Computed values

Cu2ZnAl2Se5 in Cm / r²SCAN / lowest zone-center optical phonon frequency (negative if imaginary) 50.48 1/cm
Na3ClBr2 in No. 164, at 0.5 GPa / DFT-LDA / lowest zone-center optical phonon frequency (negative if imaginary) 70.49 1/cm / ⟨ε∞⟩ 2.958 / n∞ (orientational average) 1.720 / birefringence Δn (ne − no) -0.005
SrClBr in R-3m, +1% biaxial strain in the (11-20) plane / GGA-PBEsol / lowest zone-center optical phonon frequency (negative if imaginary) 58.64 1/cm / ⟨ε∞⟩ 3.206 / n∞ (orientational average) 1.790
SrIn5 in No. 191, +2.25% shear strain between [11-20] and [0001] / HSE / lowest zone-center optical phonon frequency (negative if imaginary) 38.99 1/cm
Ta2GaGe in R3m / HSE / lowest zone-center optical phonon frequency (negative if imaginary) 42.70 1/cm
In2Ga2STe3 in P3m1, +3% biaxial strain in the (0001) plane, other dimensions held / rVV10 / lowest zone-center optical phonon frequency (negative if imaginary) 14.57 1/cm
LiNi2P2 in No. 139, +4.5% biaxial strain in the (001) plane / PET-OMat-S (machine-learned potential) / lowest zone-center optical phonon frequency (negative if imaginary) 107.3 1/cm
ZnPdNiIn in No. 216 / SOGGA11 / lowest zone-center optical phonon frequency (negative if imaginary) 112.4 1/cm
Sb4Se3 in R-3m / DFT-LDA / lowest zone-center optical phonon frequency (negative if imaginary) 38.66 1/cm
AuBe5-type ZrNi5 in No. 216 / SevenNet-0 (machine-learned potential) / lowest zone-center optical phonon frequency (negative if imaginary) 83.61 1/cm
LiC2Se2 in C2/m / GGA-PBEsol / lowest zone-center optical phonon frequency (negative if imaginary) 23.94 1/cm
CaMnF6 in R-3, +1.5% biaxial strain in the (0001) plane, other dimensions held / GGA-PBEsol / lowest zone-center optical phonon frequency (negative if imaginary) 66.03 1/cm
CaZnP in No. 12, +2% uniaxial strain along [010] / PET-MAD-S 1.6+D3(BJ) (machine-learned potential) / lowest zone-center optical phonon frequency (negative if imaginary) 107.5 1/cm
TiZrAg in I4mm / GGA-PBEsol / lowest zone-center optical phonon frequency (negative if imaginary) 124.8 1/cm / basal-plane ρe-ph at 300 K 30.28 micro-ohm cm / 300 K lattice-scattering resistivity along c 19.80 micro-ohm cm / e-ph coupling constant 0.323 / electronic mean free path at T = 300 K 6.973 nm
HfNb2Mn3 in P4/mmm / r²SCAN / lowest zone-center optical phonon frequency (negative if imaginary) 80.23 1/cm
TiMo2AlC2 MAX phase / GGA-PBEsol / lowest zone-center optical phonon frequency (negative if imaginary) 69.92 1/cm / basal-plane ρe-ph at 300 K 35.88 micro-ohm cm / 300 K lattice-scattering resistivity along c 83.91 micro-ohm cm / e-ph coupling constant 0.457 / electronic mean free path at T = 300 K 3.936 nm
RaSrSTe in No. 160 / GGA-PBEsol / lowest zone-center optical phonon frequency (negative if imaginary) 67.95 1/cm / ⟨ε∞⟩ 5.692 / n∞ (orientational average) 2.386 / birefringence Δn (ne − no) -0.003
CdBiS2I in No. 12, on the lattice of MgBiS2I / GGA-PBEsol / lowest zone-center optical phonon frequency (negative if imaginary) 33.23 1/cm
B20-type MnGe, at 10 GPa / r²SCAN / lowest zone-center optical phonon frequency (negative if imaginary) 136.9 1/cm
NiRhAl2 in No. 123 / PET-OMat-S (machine-learned potential) / lowest zone-center optical phonon frequency (negative if imaginary) 123.7 1/cm
TaNiAs in No. 189 / GGA-PBEsol / lowest zone-center optical phonon frequency (negative if imaginary) 84.69 1/cm / basal-plane ρe-ph at 300 K 68.51 micro-ohm cm / 300 K lattice-scattering resistivity along c 39.02 micro-ohm cm / e-ph coupling constant 0.521 / electronic mean free path at T = 300 K 3.492 nm
CaLaLiS3 in C2/m, on the lattice of CaYLiS3 / r²SCAN / lowest zone-center optical phonon frequency (negative if imaginary) 53.56 1/cm / ⟨ε∞⟩ 5.630 / n∞ (orientational average) 2.373
ordered Ga0.625Al0.375Sb in No. 156 / r²SCAN / lowest zone-center optical phonon frequency (negative if imaginary) 23.78 1/cm / lattice thermal conductivity at 300 K, averaged over x, y and z 29.66 W m-1 K-1 / lattice thermal conductivity κ⊥ (normal to c) at 300 K 33.49 W m-1 K-1 / c-axis lattice thermal conductivity at 300 K 21.99 W m-1 K-1 / isotopically pure lattice thermal conductivity κ_pure at 300 K, averaged over x, y and z 30.25 W m-1 K-1
La3As2Te in No. 71 / HISS / lowest zone-center optical phonon frequency (negative if imaginary) 72.04 1/cm